Compound; Symmetry; Theory; Remark; Result
HfMoRhZr; P4mm, #99; PET-OMat-S (machine-learned potential); -; "elastic stiffness coefficient c44 42.11 GPa; VRH Poisson's ratio 0.358; longitudinal sound speed in the polycrystalline material 4.581 km s⁻¹; transverse wave speed c_T in a polycrystalline solid 2.154 km s⁻¹; θ_D^el 275.4 K"
B3GaP4; P3m1, #156; hybrid DFT (HSE06); -; "elastic stiffness coefficient c44 96.96 GPa; VRH Poisson's ratio 0.166; Vickers hardness predicted by an empirical model 18.24 GPa; longitudinal sound speed in the polycrystalline material 9.320 km s⁻¹; transverse wave speed c_T in a polycrystalline solid 5.900 km s⁻¹; θ_D^el 811.0 K"
AgCuAl2Se4; I-42m; PET-MAD-S 1.6+D3(BJ) (machine-learned potential); -; "elastic stiffness coefficient c44 29.71 GPa; VRH Poisson's ratio 0.343; longitudinal sound speed in the polycrystalline material 4.406 km s⁻¹; transverse wave speed c_T in a polycrystalline solid 2.156 km s⁻¹; θ_D^el 254.9 K"
NbNiSn; F-43m; DFT (PBEsol); -; "elastic stiffness coefficient c44 65.21 GPa; direction-averaged Drude plasma frequency 3.576 eV; direction-averaged ρλ 10.37 10⁻¹⁶ Ω m²; VRH Poisson's ratio 0.307; longitudinal sound speed in the polycrystalline material 5.423 km s⁻¹; transverse wave speed c_T in a polycrystalline solid 2.861 km s⁻¹"
AlPd2Pt; P4/mmm, #123; PET-OMat-S (machine-learned potential); -; "elastic stiffness coefficient c44 87.38 GPa; VRH Poisson's ratio 0.350; longitudinal sound speed in the polycrystalline material 4.590 km s⁻¹; transverse wave speed c_T in a polycrystalline solid 2.202 km s⁻¹; θ_D^el 299.9 K"
HfS3Se3Sn2; P3m1, #156; PET-OMat-S+D3(BJ) (machine-learned potential); -; "elastic stiffness coefficient c44 9.78 GPa; VRH Poisson's ratio 0.254"
Hg3Mg2SeTe4; R3m, #160; DFT (PBEsol); -; "elastic stiffness coefficient c44 10.35 GPa; VRH Poisson's ratio 0.362; longitudinal sound speed in the polycrystalline material 3.010 km s⁻¹; transverse wave speed c_T in a polycrystalline solid 1.399 km s⁻¹; θ_D^el 146.3 K"
Cd6SSe2Te3; P3m1; Stillinger-Weber (force field); -; "elastic stiffness coefficient c44 23.27 GPa; VRH Poisson's ratio 0.279; longitudinal sound speed in the polycrystalline material 3.769 km s⁻¹; transverse wave speed c_T in a polycrystalline solid 2.087 km s⁻¹; θ_D^el 222.3 K"
Ga5RhSc; P4/mmm, #123; PET-OMat-S (machine-learned potential); -; "elastic stiffness coefficient c44 46.22 GPa; VRH Poisson's ratio 0.304; longitudinal sound speed in the polycrystalline material 4.581 km s⁻¹; transverse wave speed c_T in a polycrystalline solid 2.432 km s⁻¹; θ_D^el 312.3 K"
Cd4HgS3Te2; R3m, #160; PET-OMat-S (machine-learned potential); -; "elastic stiffness coefficient c44 12.12 GPa; VRH Poisson's ratio 0.345; longitudinal sound speed in the polycrystalline material 3.335 km s⁻¹; transverse wave speed c_T in a polycrystalline solid 1.620 km s⁻¹; θ_D^el 174.1 K"
RhCuAs; F-43m; AM05; -; "elastic stiffness coefficient c44 43.87 GPa; VRH Poisson's ratio 0.417; longitudinal sound speed in the polycrystalline material 4.766 km s⁻¹; transverse wave speed c_T in a polycrystalline solid 1.796 km s⁻¹; θ_D^el 246.1 K"
CrTa5; P-3m1, #164; SevenNet-0 (machine-learned potential); -; "elastic stiffness coefficient c44 18.52 GPa; VRH Poisson's ratio 0.472; longitudinal sound speed in the polycrystalline material 3.631 km s⁻¹; transverse wave speed c_T in a polycrystalline solid 0.834 km s⁻¹; θ_D^el 109.6 K"
K4TeSe; P4/mmm; PET-OMAD-S (machine-learned potential); -; "elastic stiffness coefficient c44 8.13 GPa; VRH Poisson's ratio 0.275; longitudinal sound speed in the polycrystalline material 3.219 km s⁻¹; transverse wave speed c_T in a polycrystalline solid 1.792 km s⁻¹; θ_D^el 173.3 K"
Ba2LiNS; P4/mmm, #123; PET-OMat-S (machine-learned potential); -; "elastic stiffness coefficient c44 16.92 GPa; VRH Poisson's ratio 0.246; longitudinal sound speed in the polycrystalline material 4.274 km s⁻¹; transverse wave speed c_T in a polycrystalline solid 2.482 km s⁻¹; θ_D^el 281.6 K"
Y3Ru2In; P4/mmm; PET-OMat-S (machine-learned potential); -; "elastic stiffness coefficient c44 35.51 GPa; VRH Poisson's ratio 0.299; longitudinal sound speed in the polycrystalline material 4.288 km s⁻¹; transverse wave speed c_T in a polycrystalline solid 2.296 km s⁻¹; θ_D^el 271.7 K"
Cl2INa; P63/mmc, #194; DFT (PBEsol); -; elastic stiffness coefficient c44 -1.25 GPa
IrMoNbZr; F-43m, #216; hybrid DFT (HSE06); -; "elastic stiffness coefficient c44 87.09 GPa; VRH Poisson's ratio 0.291; longitudinal sound speed in the polycrystalline material 5.707 km s⁻¹; transverse wave speed c_T in a polycrystalline solid 3.098 km s⁻¹; θ_D^el 401.4 K"
ZrW2C; P63/mmc; PET-OMat-S (machine-learned potential); -; "elastic stiffness coefficient c44 39.52 GPa; VRH Poisson's ratio 0.349; longitudinal sound speed in the polycrystalline material 4.713 km s⁻¹; transverse wave speed c_T in a polycrystalline solid 2.272 km s⁻¹; θ_D^el 307.0 K"
ClFK2; R-3m, #166; SevenNet-0 (machine-learned potential); -; "elastic stiffness coefficient c44 13.24 GPa; VRH Poisson's ratio 0.280; longitudinal sound speed in the polycrystalline material 3.993 km s⁻¹; transverse wave speed c_T in a polycrystalline solid 2.209 km s⁻¹; θ_D^el 248.0 K"
NbP2Sc; R3m, #160; MACE-MPA-0 (machine-learned potential); -; "elastic stiffness coefficient c44 92.84 GPa; VRH Poisson's ratio 0.208; longitudinal sound speed in the polycrystalline material 6.493 km s⁻¹; transverse wave speed c_T in a polycrystalline solid 3.942 km s⁻¹; θ_D^el 503.8 K"
CaCd2ZnTe4; I-4; PET-MAD-S 1.6 (machine-learned potential); -; "elastic stiffness coefficient c44 14.82 GPa; VRH Poisson's ratio 0.366; longitudinal sound speed in the polycrystalline material 3.279 km s⁻¹; transverse wave speed c_T in a polycrystalline solid 1.505 km s⁻¹; θ_D^el 153.8 K"
InNi2Sb; P-6m2, #187; PET-OMat-S (machine-learned potential); -; "elastic stiffness coefficient c44 63.76 GPa; VRH Poisson's ratio 0.345; longitudinal sound speed in the polycrystalline material 4.313 km s⁻¹; transverse wave speed c_T in a polycrystalline solid 2.096 km s⁻¹; θ_D^el 270.4 K"
Al2GaN6Sc3; P-3m1, #164; PET-OMAD-S (machine-learned potential); -; "elastic stiffness coefficient c44 107.1 GPa; VRH Poisson's ratio 0.258; longitudinal sound speed in the polycrystalline material 9.079 km s⁻¹; transverse wave speed c_T in a polycrystalline solid 5.185 km s⁻¹; θ_D^el 798.4 K"
ScLa2Y; P4/mmm; PET-OMAD-S (machine-learned potential); doubtful: it relaxed to a cell whose proportions differ from the given one's by over 8%; "elastic stiffness coefficient c44 23.55 GPa; VRH Poisson's ratio 0.365; longitudinal sound speed in the polycrystalline material 2.875 km s⁻¹; transverse wave speed c_T in a polycrystalline solid 1.327 km s⁻¹; θ_D^el 142.3 K"